Calculated properties

ωB97X-D3(BJ) predicts that the transition state of the gas-phase protolysis MoF5 + HCOOH → Mo(HCOO)F4 + HF (doublet path) has a H-F distance (forming bond) of 0.94 Å and a H-F Mayer bond order (forming bond) of 0.94.
DFT-r2SCAN predicts that tin at the indium position adjacent to carbon at the arsenic position in CuAu-I ordered GaInAs2 (net charge 0 e, In/Ga ordering on alternate (001) planes, unlike the near-random real alloy) has a Bader charge of Ga (one atom 4.3 Å from the defect's centre) of 0.67 e, a Bader charge of As (mean over 2 atoms 4.9 Å from the defect's centre) of -0.70 e, a Bader charge of As (one atom 5.0 Å from the defect's centre) of -0.70 e, a Bader charge of Ga (mean over 2 atoms 5.4 Å from the defect's centre) of 0.68 e, a Bader charge of In (one atom 5.8 Å from the defect's centre) of 0.70 e and a Bader charge of Ga (mean over 2 atoms 5.8 Å from the defect's centre) of 0.67 e.
DFT-r2SCAN gives a Zn atom (bonded to 4 O; 3.68 Å from the defect) at an O vacancy (charge +2; the missing O was bonded to 1 In, 1 Ga and 2 Zn; nearest metals Zn at 1.9 Å, Zn at 2.2 Å, Ga at 2.4 Å, In at 2.6 Å and Zn at 3.1 Å) in amorphous InGaZnO_x (In/Ga/Zn molar ratio 5/1/6) (remark: such values missed their lab check; a learned potential made the glass) a quadrupole coupling C_Q of ⁶⁷Zn of 28.8 MHz and a field-gradient asymmetry η of 0.45.
LAK ΔSCF on r²SCAN geometries gives an O atom (neighbours Ga at 1.90 Å (which has 3 O), In at 2.15 Å (6 O), In at 2.20 Å (5 O); 3.25 Å from the defect) at an O vacancy (charge 0; the missing O was bonded to 2 Ga and 1 Zn; nearest metals Ga at 1.6 Å, Ga at 1.7 Å, Zn at 2.7 Å, Ga at 3.4 Å and Zn at 3.5 Å) in amorphous In-Ga-Zn oxide (In:Ga:Zn = 2:3:1) (remark: not checked against measurements; a learned potential made the glass) a core-level O 1s binding-energy shift (relative to its element's mean in the defect-free film) of -0.69 eV.
optB86b-vdW on r²SCAN geometries gives Sb solute in hafnium carbide (Fm-3m) (Δμ_i ≤ 0 and vacancy E_f ≥ 0 as the only bounds on the rich limits, no limits from other compounds) (remark: the same calculation in r2SCAN missed its lab check) an equilibrium activation energy of diffusion by C vacancies, from its most stable site (Hf-rich) of 3.72 eV and an equilibrium activation energy of diffusion by C vacancies, from its most stable site (C-rich) of 6.48 eV.
RPBE//rev-vdW-DF2 predicts that the reaction SiH3Cl* → SiH3* + Cl* on Si-terminated CoSi2(111) precovered with 9.9 Cl per nm² (1.12 nm² surface supercell) (remark: the layer has a lower arrangement that the search missed; the saddle has no imaginary mode on a rigid slab; the layer rearranges into a higher form than its reference, and a lower one may exist; may include a further rebuilding of the surface; DFT didn't follow the whole path; it binds differently on the clean surface) has an energy of the transition state less that on the clean surface, both relative to the gas of 4.18 eV.
DFT-r2SCAN gives an O atom (bonded to 2 In and 2 Zn; 3.28 Å from the defect) at an O vacancy (charge 0; the missing O was bonded to 2 In and 1 Zn; nearest metals In at 1.6 Å, Zn at 1.6 Å, In at 2.1 Å, Zn at 2.9 Å and Zn at 3.2 Å) in amorphous In-Zn-O with In:Zn = 1:2 (remark: not checked against measurements; a learned potential made the glass; with the core hole its sign may differ) an initial-state O 1s binding-energy shift (relative to its element's mean in the defect-free film) of -0.47 eV and an initial-state O 1s binding-energy shift (relative to the same atom without the defect) of -0.01 eV.
DD-PBE0 on HSE06 geometries gives lithium at the zirconium position in m-zirconia (charge -2, spin 1/2, about C1 symmetry, nucleus: Zr with 7 O at 2.03 to 2.25 Å, 2.17 Å from the atom with the most spin) (remark: this charge is never the stable one; the sign means little, as η is near 1) a quadrupole coupling eQVzz/h of ⁹¹Zr of 12.6 MHz.